1. I4/mcm Ta5Si3(110) on Pnnm FeAs2(010): r²SCAN+rVV10 (remark: this method failed a lab check: work of separation) work of separation 2.98 J/m²
2. Ir(110)/Bi2O3(10-1) stack: r²SCAN+rVV10 (remark: this method failed a lab check: work of separation) work of separation 1.26 J/m²
3. V2AlC(0001)/Ti8C5(0001) stack: r²SCAN+rVV10 work of separation 5.47 J/m², shortest distance across 1.97 Å, contact potential -0.07 eV
4. P-31m InSiTe3(0001) on Immm Sr2PdO3(001): r²SCAN+rVV10 work of separation 0.42 J/m², shortest distance across 3.47 Å, interface dipole 1.69 eV